First-principles data

r²SCAN gives an extra Rh atom in amorphous Ni60Nb40 (relaxed from the largest voids, mean over sites) (remark: not checked against measurements; a learned potential made the glass; other atoms move most in some hops) a solution energy at the transition state of the lowest-barrier hop (bulk Rh reference) of 1.00 eV.
harmonic transition-state theory on rev-vdW-DF2 predicts that scission of chemisorbed Mo(PF$_3$) into adsorbed Mo and adsorbed PF$_3$ on Si-terminated Mo$_3$Si(110) (remark: this method missed its lab check on barriers; no saddle was found on the path) has a log10 of the forward rate constant in s⁻¹ at 200 °C of 2.4, a log10 of the forward rate constant in s⁻¹ at 300 °C of 4.6, a log10 of the forward rate constant in s⁻¹ at 400 °C of 6.1 and a log10(k$_{rev}$/s⁻¹) at 300 °C, per site at unit coverages of 4.4.
HSE06 ΔSCF on r2SCAN+rVV10 geometries predicts that a surface Hf atom (bonded to 6 O, and to O of the adsorbate; 1.6 Å below the adsorbate-free surface's top heavy atom; one of 2 alike) beside intact adsorbed Si(nPr)(OMe)3 on hydroxylated monoclinic HfO$_2$($\bar{1}$11) surface (2.3 terminal OH/nm², 2.3 bridging OH/nm²) (coverage 0.76 per nm²) (remark: its lab check passed, but had no case like this; its calibration, in a metal, may not carry over; less sure for a transition metal in a compound) has a Hf 4f7/2 BE (vs. E$_{vac}$ of the adsorbate-free surface, one-point calibration to experiment) of 21.41 eV.
DD-r2SCAN predicts that a pair made of carbon on a lattice site and a fluorine interstitial in Ge (in its lowest form at each charge) has a charge-state transition level (1+/1-) referenced to the VBM of 0.16 eV, a pressure coefficient of ε(+1/-1) − E$_V$ of -31 meV/GPa and a pressure coefficient of the (+1/-1) transition level relative to the conduction band, as depth below the CBM of 79 meV/GPa.
r²SCAN predicts that an O atom (bonded to 1 In, 1 Ga and 1 Zn; 3.74 Å from the defect) at interstitial H (charge -1; as a hydroxyl; nearest metals Zn at 2.3 Å, In at 2.5 Å, In at 2.6 Å, In at 2.7 Å and In at 2.9 Å) in amorphous InGaZnO$_4$ generated with a cooling rate of 270 K/ps (remark: such values missed their lab check; a learned potential made the glass; metals trap two of the electrons, and in HSE06 such forms are almost never as stable as charge +1) has a ¹⁷O NMR quadrupolar coupling parameter C_Q of 4.97 MHz and an electric field gradient asymmetry parameter of 0.57.
ωB97M-V/C-PCM//B3LYP-D4 gives the aqueous oxidation of the Si-H bond of Si(SiH3)2F-H (a cluster model of silicon) by H2O2 with HF (3 further explicit waters, etchant at 1 mol/L, its parts already together, one-step oxidation) (remark: this method missed its lab check) a Gibbs free energy of the reactant complex relative to the separated reactants at 25 °C of 23.5 kJ/mol, a ΔG‡ vs separated reactants (Si–O and H–O formation, Si–H and O–O cleavage, transfer of 4 H, 25 °C) of 109.3 kJ/mol and a ΔG of the product complex vs. separated reactants (25 °C) of -423.3 kJ/mol.
r²SCAN predicts that interstitial Ag in cubic Y2O3 (Ia-3) (remark: the guest may have taken a host atom's site; this charge state isn't settled) has a d$_{NN}$(Ag–O) at q = -2 of 2.29 Å.
ωB97M-V/SMD//B3LYP-D4 with no outer waters predicts that [AuCl(OH)(H$_2$O)$_2$]+ in water (square planar, singlet) has an Au–Cl Wiberg bond index of 0.60, a Wiberg index for the gold–hydroxide bond of 0.62, a lowest Au–O(H2O) WBI of 0.26 and a largest Au–water Wiberg bond order of 0.27.
RPBE gives Ge diffusion along the Σ9 (221)[1-10] symmetric tilt grain boundary in fcc Au (remark: the same calculation in r2SCAN missed its lab check) an excess energy of Ge on a substitutional site over the most favorable Ge configuration there of 0.00 eV, an energy of the Ge–vacancy complex on Au sites above the most stable Ge configuration there of 0.18 eV and a ΔE$_{int}$ for Ge (interstitial or interstitialcy, relative to the most stable Ge state there) of 0.20 eV.
r2SCAN with semicore states predicts that an O atom (bonded to 3 In and 1 Ga at 1.86 to 2.59 Å) in amorphous mixed oxide of indium, gallium and zinc in the atomic proportions 4:1:1 (defect-free, quenched sample 4) (remark: such values missed their lab check; a learned potential made the glass) has a ¹⁷O NMR quadrupolar coupling parameter C_Q of -3.23 MHz.
r2SCAN+rVV10 predicts that La-Ta co-doped m-HfO$_2$ (P21/c), 12.5 cat% La and 12.5 cat% Ta (stress-free, one quasi-random Hf24La4Ta4O64 cell) (remark: not checked against measurements) has an average high-frequency dielectric constant ε$_∞$ of 4.74.
RPBE + defect scattering theory predicts that magnesium on a lattice site in Ru (P6$_3$/mmc, hexagonal) has an average residual resistivity per at.% over crystal directions, dilute limit of 6.75 μΩ cm per at.%.
HSE06 ΔSCF on r2SCAN geometries predicts that a Zn atom (neighbours O at 2.02, 2.02, 2.08, 2.13 and 2.37 Å; nearest metal Ga at 2.81 Å) in amorphous mixed oxide of indium, gallium and zinc in the atomic proportions 1:3:2 (defect-free, quenched sample 5) (remark: not checked against measurements; a learned potential made the glass) has a Zn 2p binding energy relative to the average for zinc in the defect-free film of 0.36 eV.
optB88-vdW//rev-vdW-DF2 predicts that an adlayer of C2H5 on Al/Sc-terminated Al3Sc(111) (1.16 nm² cell) (remark: not checked against measurements) has an adsorbate formation energy averaged over the layer, 0.9 nm⁻², with chemical potentials set by CH$_4$(g) and H$_2$(g) of 0.93 eV, an adsorbate formation energy averaged over the layer, 1.7 nm⁻², with chemical potentials set by CH$_4$(g) and H$_2$(g) of 0.93 eV, an adsorbate formation energy averaged over the layer, 3.4 nm⁻², with chemical potentials set by CH$_4$(g) and H$_2$(g) of 0.94 eV, an adsorbate formation energy averaged over the layer, 5.2 nm⁻², with chemical potentials set by CH$_4$(g) and H$_2$(g) of 1.06 eV, an adsorbate formation energy averaged over the layer, 6.0 nm⁻², with chemical potentials set by CH$_4$(g) and H$_2$(g) of 1.15 eV and an adsorbate formation energy averaged over the layer, 6.9 nm⁻², with chemical potentials set by CH$_4$(g) and H$_2$(g) of 1.24 eV.
r2SCAN ΔSCF gives a pair made of a zinc atom occupying a tin lattice site and a vacant oxygen site in rutile O$_2$Sn (P4$_2$/mnm, tetragonal) (charge 0, atom: Zn with 5 O at 1.96 to 2.10 Å, part of the defect) (remark: such values missed their lab check, which had only other elements) a Zn 2p binding energy minus that of zinc substituting for tin in charge state -2 of 1.18 eV, a Zn 2p BE shift due to initial-state effects, relative to the Zn-on-Sn defect at q = -2 of 1.39 eV and a final-state contribution to the Zn 2p core-level shift relative to Zn on the Sn site in charge state -2 of -0.21 eV.
r2SCAN + a Boltzmann size-effect model predicts that MgAg2In (Fm-3m) ((110) top surface, current in that plane and perpendicular to [1-10], single crystal with fully diffuse surfaces) (remark: not checked against measurements; its bulk resistivity comes from a calculation that missed its lab check; the lattice has imaginary phonons at 295 K in one or more functionals) has a ρ$_{film}$ (5 nm, 295 K) of 14.5 micro-ohm cm, a ρ$_{film}$ (10 nm, 295 K) of 10.8 micro-ohm cm and a ρ$_{film}$ (20 nm, 295 K) of 8.69 micro-ohm cm.
ωB97M-V//ωB97X-D3(BJ) gives the gas-phase reaction MoF6 + Si(NH2)4 → Mo(NH2)F5 + SiF(NH2)3 (second reactant: a molecular model of an amino group; surface modeled: silicon nitride) a κ$_{Eck}$ at 100 °C for the highest-lying TS of 1, a κ$_{Eck}$ at 200 °C for the highest-lying TS of 1, a κ$_{Eck}$ at 300 °C for the highest-lying TS of 1 and a κ$_{Eck}$ at 400 °C for the highest-lying TS of 1.
B3LYP-D4/C-PCM gives the first transition state in the aqueous cleavage of the Si-O bond of Si(OH)3-OAl(OH)2(H2O) (a cluster model of a silicate of Al) by water (helped by H3PO4) (3 further explicit waters, etchant at 1 mol/L, associative path; at this point: Si-O forms) a d(Si–O) for the bond to the leaving group of 1.600 Å, an imaginary-mode frequency ν$_i$ (magnitude) of 140 cm^-1, a length of the forming Si–O bond of 2.278 Å and a bond angle between the attacking and departing groups of 82 deg.
DFT-LDA predicts that Si-doped tetragonal Hf$_{0.5}$Zr$_{0.5}$O$_2$ (P42/nmc) with 18.8% of the cation sites substituted (stress-free, one quasi-random Hf13Zr13Si6O64 cell) (remark: the same calculation in r2SCAN+rVV10 missed its lab check; the monoclinic phase is strongly distorted; the tetragonal cell is distorted, and is tetragonal only on average) has a total energy difference with respect to the monoclinic polymorph of -34.9 meV per formula unit.
LAK on r2SCAN geometries gives an O atom (bonded to 3 Ga; 2.62 Å from the defect) at an O vacancy holding two H (charge +2; as one H on metal and a hydroxyl; the missing O was bonded to 1 In and 3 Ga; nearest metals Ga at 1.9 Å, Ga at 2.2 Å, Ga at 2.3 Å, In at 2.5 Å and Ga at 3.6 Å) in amorphous In-Ga oxide (In:Ga = 1:5) (remark: such values missed their lab check; a learned potential made the glass) a ¹⁷O NMR quadrupolar coupling parameter C_Q of 5.88 MHz.
GGA-PBEsol gives Sn_2 cluster on α-cristobalite SiO$_2$(101) with 4.9 single silanols per nm² (unreacted with the surface) (remark: the same calculation in r2SCAN+rVV10 missed its lab check) an energy of the heaped or upright form less the flat-lying form of 0.01 eV.
PBEsol on r2SCAN+rVV10 geometries gives rock-salt MgO with 4 Be for Mg in 16 formula units (one quasi-random cell, (111) film clamped to the lattice of TiN, space group P1, pseudocubic axes a ≤ b ≤ c) (remark: not checked against measurements; for one orientation of the dopants) an a-axis Born effective charge averaged over the Be atoms of 1.83 e, a bb component of the Born effective charge tensor averaged over Be sites of 1.85 e, an average Born effective charge of Be along the c axis of 1.79 e, an a-axis Born effective charge averaged over the Mg atoms of 1.98 e, a bb component of the Born effective charge tensor averaged over Mg sites of 1.99 e and an average Born effective charge of Mg along the c axis of 1.99 e.
PBE0-D3(BJ)/SMD//B3LYP-D4 gives HF attack on Si(OH)$_3$-OH in water with cleavage of the Si-O bond (no further explicit waters, etchant at 1 mol/L, an alternative to the lowest path found, associative path) (remark: this method missed its lab check) an activation free energy at 25 °C (largest rise from the reactants or any earlier minimum) of 97.3 kJ/mol.
RPBE on rescaled r2SCAN geometries gives a free-standing [111] nanowire (d = 0.98 nm) of Ta (Im$\bar{3}$m, cubic) (12 atoms per repeat, 300 K, current along the wire) (remark: not checked against measurements; functionals differ widely on its moments) a ballistic conductance G$_b$ of 10.2 G₀, a Sharvin conductance per unit area of 1.03 ×10¹⁵ S/m², a per-area ballistic conductance ratio (G/A)/(G/A)_bulk of 0.608, a CRTA conductivity divided by the bulk value at identical τ of 0.424 and a majority-spin fraction of the ballistic conductance of 48 %.
r²SCAN gives the 14 O atoms (those within 4 Å of the defect) at an O vacancy holding one H (charge -1; as H on metal; the missing O was bonded to 1 Ga and 2 Zn; nearest metals Zn at 1.6 Å, Zn at 1.9 Å, Ga at 2.0 Å, Zn at 2.9 Å and Ga at 3.3 Å) in amorphous mixed oxide of indium, gallium and zinc in the atomic proportions 1:1:2 (remark: not checked against measurements; a learned potential made the glass; it may ionize in a larger cell; metals trap two of the electrons, and in HSE06 such forms are almost never as stable as charge +1; without the cell's charged background, about 0.2 eV higher per unit of positive charge) an average defect-induced change in the initial-state O 1s binding energy of the same atoms of -0.09 eV.
HISS gives a pair made of a scandium atom occupying a gallium lattice site and a vacant gallium site in GaN (net spin 3 μB at charge 0 and 2 μB at charge -1) (remark: the spin is unsure; such values missed their lab check) a photoluminescence linewidth at 0 K for recombination of a conduction-band electron with the defect in charge state 0 of 0.43 eV and an emission FWHM at 0 K for hole capture in charge state -1 of 0.40 eV.
ωB97M-V//ωB97X-D3(BJ) predicts that the gas-phase dissociation Al(CH2tBu)Cl2⁺ → Al(CH2tBu)Cl⁺ + Cl (remark: not checked against measurements) has a ΔE of dissociation at 0 K of 2.25 eV.
rev-vdW-DF2 predicts that Se-site Cr in free-standing 2H-WSe$_2$ single layer (remark: such values missed their lab check) has a charge-state transition level (1+/0) referenced to the VBM of 0.05 eV, a donor ionization energy (1+/0) of 1.55 eV, a (+1/0) transition level referenced to vacuum of -5.26 eV, an acceptor ionization energy (0/1-) of 1.03 eV, a charge-state transition level (0/1-) under the CBM of 0.56 eV and a (0/-1) transition level referenced to vacuum of -4.28 eV.
PBE0-D3(BJ)//ωB97X-D3(BJ) gives cleavage of the TiF–OH bond in gas-phase TiF(OH) (remark: not checked against measurements) a bond dissociation energy at 0 K of 5.07 eV.
r2SCAN+rVV10 predicts that the reaction MoO2Br2 → MoO2Br* + Br* at a full inhibitor layer of bis(dimethylamino)dimethylsilane (bound by SiMe2(NMe2)2 → SiC6H17N2* + ½ H2; 2.0 per nm²), less one molecule per cell, on bare (110) face of molybdenum (1.54 nm² cell) (remark: an unconfirmed saddle) has a transition-state Mo-Br distance of the reacting pairs, shorter of the two of 2.75 Å, a longer of the two Mo-Br distances involved in the reaction at the transition state of 2.83 Å and a reacting Mo-Mo distance at the TS of 2.45 Å.
HSE06 (partly with r2SCAN force constants) + T-matrix and Boltzmann transport predicts that an arsenic atom occupying a carbon lattice site in zinc-blende CSi (charge +1, no free-carrier scattering, 1e20 defects/cm³) (remark: the same calculation in r2SCAN missed its lab check on dopants that give free carriers; may not be converged in the phonon mesh) has a κ$_{lat}$ at room temperature with the defects modeled as pure mass disorder of 242 W/m·K.
LAK on r2SCAN geometries gives a Zn atom (bonded to 4 O at 1.91 to 1.98 Å) in amorphous mixed oxide of indium, gallium and zinc in the atomic proportions 3:1:2 (defect-free, quenched sample 7) (remark: such values missed their lab check; a learned potential made the glass) a ⁶⁷Zn C_Q of 14.5 MHz.